Q: What does MACE-MPA-0 (machine-learned potential) give for indium on the silicon site (next to 1 Nb, 5 Si, 1 Ta and 3 Ti) in TaNbTiSi6 (space group P2) (1 in 24)?
A: The substitution energy E_sub is 2.1 eV.

Q: What does r2SCAN+rVV10 give for lead on the scandium site in YScGaN3 (space group P3m1) (1 in 4)?
A: The substitution energy E_sub is 7.4 eV.

Q: What does MACE-MPA-0+D3(BJ) (machine-learned potential) give for Sn substituting for Al (site 1 of 3) in Al6P2NAs3 (space group P31m) (1 in 18)?
A: The substitution energy E_sub is 1.2 eV.

Q: What does SevenNet-l3i5+D3(BJ) (machine-learned potential) give for gallium on the mercury site in ordered Cd0.5Hg0.5Te (space group R3m) (1 in 7)?
A: The substitution energy E_sub is -0.3 eV.

Q: What does SCAN give for cadmium on the aluminum site in IrCu6Al (space group R-3m) (1 in 4) (remark: doubtful: it includes the strain energy of another functional's geometry)?
A: The substitution energy E_sub is 1.3 eV.

Task: estimate the DFT-PBEsol result for silver on the gold site (next to 1 Au, 4 Cu and 5 In) in Au3CuIn2 (space group P4mm) (1 in 12).
Answer: substitution energy E_sub 0.3 eV

Q: What does PET-OMat-S (machine-learned potential) give for antimony on the platinum site in TiPtS2Se2 (space group P-3m1) (1 in 4) (remark: doubtful: it includes the strain energy of another functional's geometry)?
A: The substitution energy E_sub is 0.8 eV.

Q: What does PET-OMat-S (machine-learned potential) give for iodine on the selenium site in ordered SnS1.5Se0.5 (space group Imm2) (1 in 4)?
A: The substitution energy E_sub is 0.2 eV.

Task: estimate the AM05 result for lanthanum on the calcium site (next to 1 Ge and 3 Si) in ordered SrCaSi0.5Ge0.5 (space group Pmn2_1) (1 in 8) (remark: doubtful: it includes the strain energy of another functional's geometry).
Answer: substitution energy E_sub 0.4 eV

Task: estimate the SevenNet-l3i5 (machine-learned potential) result for indium on the aluminum site (11-fold site) in Sc3Ta3Al2N2 (space group Amm2) (1 in 6).
Answer: substitution energy E_sub 0.2 eV

Q: What does DFT-PBE give for phosphorus on the germanium site in ordered Sn0.625Ge0.375 (space group P-43m) (1 in 12) (remark: doubtful: it includes the strain energy of another functional's geometry)?
A: The substitution energy E_sub is 0.2 eV.

Task: estimate the DFT-r2SCAN result for silver on the magnesium site (site 1 of 3) in Mg4H7F (space group Amm2) (1 in 8) (remark: doubtful: it includes the strain energy of another functional's geometry).
Answer: substitution energy E_sub 3.9 eV

Q: What does DFT-PBE give for tungsten on the zirconium site in B33 ZrNi (space group Cmcm) (1 in 12)?
A: The substitution energy E_sub is 1.7 eV.

Task: estimate the AM05 result for selenium on the sulfur site (next to 3 Cd and 1 Hg) in ordered Cd0.5Hg0.5S (space group R3m) (1 in 14) (remark: doubtful: it includes the strain energy of another functional's geometry).
Answer: substitution energy E_sub 0.0 eV

Q: What does PET-OMat-S (machine-learned potential) give for nitrogen on the sulfur site (site 2 of 3) in ordered PtS1.5Te0.5 (space group P3m1) (1 in 12) (remark: doubtful: it includes the strain energy of another functional's geometry)?
A: The substitution energy E_sub is 3.3 eV.

Q: What does SevenNet-0 (machine-learned potential) give for Y substituting for Th (14-fold site) in Th3Al2 (space group P4/mbm) (1 in 18)?
A: The substitution energy E_sub is -0.1 eV.

Task: estimate the PET-MAD-S 1.6 (machine-learned potential) result for titanium on the niobium site in YNbSe4 (space group P2/m) (1 in 4) (remark: doubtful: it includes the strain energy of another functional's geometry).
Answer: substitution energy E_sub -0.7 eV

Task: estimate the DFT-PBEsol result for I substituting for Te (site 1 of 2) in Zn5Se2Te3 (space group F222) (1 in 9) (remark: doubtful: it includes the strain energy of another functional's geometry).
Answer: substitution energy E_sub 1.0 eV

Task: estimate the DFT-PBE result for arsenic on the germanium site (7-fold site) in Pt5NiGe3Si (space group Amm2) (1 in 9) (remark: doubtful: it includes the strain energy of another functional's geometry).
Answer: substitution energy E_sub 0.5 eV

Q: What does PET-OMat-S (machine-learned potential) give for antimony on the tin site in SnC7 (space group P-43m) (1 in 4)?
A: The substitution energy E_sub is 0.1 eV.

Q: What does DFT-PBEsol give for niobium on the zirconium site (8-fold site) in ordered Zr0.75Ti0.25O2 (space group I-42m) (1 in 12)?
A: The substitution energy E_sub is 3.2 eV.

Q: What does DFT-PBEsol give for gallium on the silicon site in ScInSi2O7 (space group C2) (1 in 6)?
A: The substitution energy E_sub is 5.6 eV.

Task: estimate the PBEsol+D3(BJ) result for indium on the magnesium site (site 2 of 3) in MgSnO2 (space group Pm) (1 in 6) (remark: doubtful: it includes the strain energy of another functional's geometry).
Answer: substitution energy E_sub 3.4 eV

Q: What does MACE-MPA-0 (machine-learned potential) give for chlorine on the carbon site in rock-salt HfC (1 in 16)?
A: The substitution energy E_sub is 1.3 eV.

Task: estimate the DFT-PBEsol result for nitrogen on the carbon site (site 4 of 4) in ordered SnSi1.5Ge0.5C2 (space group Cm) (1 in 12).
Answer: substitution energy E_sub -0.5 eV

Task: estimate the PET-MAD-S 1.6+D3(BJ) (machine-learned potential) result for tantalum on the hafnium site in HfZr2Se6 (space group P-1) (1 in 4).
Answer: substitution energy E_sub 2.0 eV

Task: estimate the PET-MAD-S 1.6 (machine-learned potential) result for lanthanum on the barium site in rhombohedral BaTiO3 (under -1.6% of biaxial strain in the (0001) plane, 1 in 7).
Answer: substitution energy E_sub -1.2 eV

Task: estimate the PBE+D3(BJ) result for Cl substituting for S (next to 3 Mo) in MoVS4 (space group P-6m2) (1 in 16).
Answer: substitution energy E_sub 0.6 eV

Task: estimate the DFT-PBEsol result for P substituting for Si in Sn2Ge5Si (space group I-4) (1 in 4) (remark: doubtful).
Answer: substitution energy E_sub 0.3 eV

Q: What does revPBE give for As substituting for Si (next to 1 Si and 3 Sn) in SnSi2 (space group P-3m1) (1 in 16) (remark: doubtful)?
A: The substitution energy E_sub is 0.0 eV.

Task: estimate the rVV10 result for As substituting for Se (site 3 of 6) in WMoTeSe3 (space group P1) (1 in 12).
Answer: substitution energy E_sub 1.3 eV

Q: What does LAK give for B substituting for Si (site 1 of 7) in GeSi7 (space group Pm) (1 in 28) (remark: doubtful: it includes the strain energy of another functional's geometry)?
A: The substitution energy E_sub is 1.1 eV.